First-principles data

Task: estimate the an optimally tuned hybrid (PBE-based, with a spin-orbit correction) result for Be4Te3Se (P-4m2).
Answer: theoretical difference between the minimum direct gap and the fundamental gap with the optimally tuned hybrid functional 0.00 eV

Q: What does an optimally tuned hybrid (PBE-based, with a spin-orbit correction) give for caesium aluminate (Fd3̄m, #227)?
A: The theoretical difference between the minimum direct gap and the fundamental gap with the optimally tuned hybrid functional is 0.00 eV.

Q: What does an optimally tuned hybrid (PBE-based, with a spin-orbit correction) give for Cd₂Ge₂As₃P (C2, #5)?
A: The theoretical difference between the minimum direct gap and the fundamental gap with the optimally tuned hybrid functional is 0.00 eV.

Q: What does an optimally tuned hybrid (PBE-based, with a spin-orbit correction) give for orthorhombic silver indium disulfide?
A: The theoretical difference between the minimum direct gap and the fundamental gap with the optimally tuned hybrid functional is 0.00 eV.

Task: estimate the an optimally tuned hybrid (PBE-based, with a spin-orbit correction) result for Sr2PbO4 (Pbam).
Answer: theoretical difference between the minimum direct gap and the fundamental gap with the optimally tuned hybrid functional 0.19 eV

Q: What does an optimally tuned hybrid (PBE-based, with a spin-orbit correction) give for mercury cadmium selenide (HgCd₃Se₄) (P4̄3m, #215)?
A: The theoretical difference between the minimum direct gap and the fundamental gap with the optimally tuned hybrid functional is 0.00 eV.

Task: estimate the an optimally tuned hybrid (PBE-based, with a spin-orbit correction) result for scandium gallium nitride (ScGa₃N₄) (Cm, #8).
Answer: theoretical difference between the minimum direct gap and the fundamental gap with the optimally tuned hybrid functional 0.05 eV

Q: What does an optimally tuned hybrid (PBE-based, with a spin-orbit correction) give for CuGa₃P₂Se₂ (P4̄m2, #115)?
A: The theoretical difference between the minimum direct gap and the fundamental gap with the optimally tuned hybrid functional is 0.00 eV.

Task: estimate the an optimally tuned hybrid (PBE-based, with a spin-orbit correction) result for magnesium cadmium selenide (Mg₂CdSe₃) (Cc, #9).
Answer: theoretical difference between the minimum direct gap and the fundamental gap with the optimally tuned hybrid functional 0.00 eV

Q: What does an optimally tuned hybrid (PBE-based, with a spin-orbit correction) give for mercury cadmium zinc sulfide (Hg₂CdZnS₄) (I4̄2m, #121)?
A: The theoretical difference between the minimum direct gap and the fundamental gap with the optimally tuned hybrid functional is 0.00 eV.

Q: What does an optimally tuned hybrid (PBE-based, with a spin-orbit correction) give for CsPO₂N₂H₄ (P4₃2₁2, #96)?
A: The theoretical difference between the minimum direct gap and the fundamental gap with the optimally tuned hybrid functional is 0.00 eV.

Task: estimate the an optimally tuned hybrid (PBE-based, with a spin-orbit correction) result for barium yttrium copper sulfide (BaYCuS₃) (Cmcm, #63).
Answer: theoretical difference between the minimum direct gap and the fundamental gap with the optimally tuned hybrid functional 0.27 eV

Q: What does an optimally tuned hybrid (PBE-based, with a spin-orbit correction) give for Zn₅Se₄S (R3m, #160)?
A: The theoretical difference between the minimum direct gap and the fundamental gap with the optimally tuned hybrid functional is 0.00 eV.

Q: What does an optimally tuned hybrid (PBE-based, with a spin-orbit correction) give for TlCaAsO₄·6H₂O (Pmn2₁, #31)?
A: The theoretical difference between the minimum direct gap and the fundamental gap with the optimally tuned hybrid functional is 0.07 eV.

Task: estimate the an optimally tuned hybrid (PBE-based, with a spin-orbit correction) result for lutetium zinc nitride (LuZn₃N₃) (P6₃/mmc, #194).
Answer: theoretical difference between the minimum direct gap and the fundamental gap with the optimally tuned hybrid functional 0.00 eV

Q: What does an optimally tuned hybrid (PBE-based, with a spin-orbit correction) give for SrSi₆N₈ (Imm2, #44)?
A: The theoretical difference between the minimum direct gap and the fundamental gap with the optimally tuned hybrid functional is 0.42 eV.

Task: estimate the an optimally tuned hybrid (PBE-based, with a spin-orbit correction) result for TaO(PO4) (P4/n).
Answer: theoretical difference between the minimum direct gap and the fundamental gap with the optimally tuned hybrid functional 0.50 eV

Task: estimate the an optimally tuned hybrid (PBE-based) result for neodymium oxyselenide (P3̄m1, #164) (remark: 4f levels left out).
Answer: theoretical difference between the minimum direct gap and the fundamental gap with the optimally tuned hybrid functional 0.47 eV, tuned short-range Hartree–Fock exchange fraction 35.3 % and ⟨r²⟩ − ⟨r⟩² of the Wannier function used for tuning 2.49 Å²

Task: estimate the an optimally tuned hybrid (PBE-based, with a spin-orbit correction) result for Zn₂GaO₂N (Cmc2₁, #36).
Answer: theoretical difference between the minimum direct gap and the fundamental gap with the optimally tuned hybrid functional 0.00 eV

Q: What does an optimally tuned hybrid (PBE-based, with a spin-orbit correction) give for Ba(SH)Br (P6₃mc, #186)?
A: The theoretical difference between the minimum direct gap and the fundamental gap with the optimally tuned hybrid functional is 0.17 eV.

Q: What does an optimally tuned hybrid (PBE-based, with a spin-orbit correction) give for copper zinc aluminum telluride (CuZn₂AlTe₄) (I4̄2m, #121)?
A: The theoretical difference between the minimum direct gap and the fundamental gap with the optimally tuned hybrid functional is 0.00 eV.

Task: estimate the an optimally tuned hybrid (PBE-based, with a spin-orbit correction) result for lanthanum silver oxide (LaAgO₂) (R3̄m, #166).
Answer: theoretical difference between the minimum direct gap and the fundamental gap with the optimally tuned hybrid functional 0.00 eV

Q: What does an optimally tuned hybrid (PBE-based, with a spin-orbit correction) give for half-Heusler TiPtGe (F-43m)?
A: The theoretical difference between the minimum direct gap and the fundamental gap with the optimally tuned hybrid functional is 0.99 eV.

Task: estimate the an optimally tuned hybrid (PBE-based, with a spin-orbit correction) result for RbKSn2O3 (R-3m).
Answer: theoretical difference between the minimum direct gap and the fundamental gap with the optimally tuned hybrid functional 0.00 eV

Task: estimate the an optimally tuned hybrid (PBE-based, with a spin-orbit correction) result for silicon monoselenide (Cmc2₁, #36).
Answer: theoretical difference between the minimum direct gap and the fundamental gap with the optimally tuned hybrid functional 0.07 eV

Task: estimate the an optimally tuned hybrid (PBE-based, with a spin-orbit correction) result for In2AlN3 (Cmc21).
Answer: theoretical difference between the minimum direct gap and the fundamental gap with the optimally tuned hybrid functional 0.00 eV

Task: estimate the an optimally tuned hybrid (PBE-based, with a spin-orbit correction) result for GeSi₂O₆ (C2, #5).
Answer: theoretical difference between the minimum direct gap and the fundamental gap with the optimally tuned hybrid functional 0.18 eV

Q: What does an optimally tuned hybrid (PBE-based, with a spin-orbit correction) give for CuGe₁₂Si₁₆P₃ (P1, #1)?
A: The theoretical difference between the minimum direct gap and the fundamental gap with the optimally tuned hybrid functional is 0.19 eV.

Q: What does an optimally tuned hybrid (PBE-based, with a spin-orbit correction) give for Zn₂Te₃O₈ (C2/c, #15)?
A: The theoretical difference between the minimum direct gap and the fundamental gap with the optimally tuned hybrid functional is 0.00 eV.

Task: estimate the an optimally tuned hybrid (PBE-based, with a spin-orbit correction) result for SrSn(PO₄)₂ (C2/c, #15).
Answer: theoretical difference between the minimum direct gap and the fundamental gap with the optimally tuned hybrid functional 0.23 eV

Q: What does an optimally tuned hybrid (PBE-based) give for cubic potassium metaaluminate?
A: The theoretical difference between the minimum direct gap and the fundamental gap with the optimally tuned hybrid functional is 0.00 eV, the tuned short-range Hartree–Fock exchange fraction is 35.0 % and the ⟨r²⟩ − ⟨r⟩² of the Wannier function used for tuning is 2.06 Å².

Task: estimate the an optimally tuned hybrid (PBE-based, with a spin-orbit correction) result for Zn₄TeSe₃ (P4̄3m, #215).
Answer: theoretical difference between the minimum direct gap and the fundamental gap with the optimally tuned hybrid functional 0.00 eV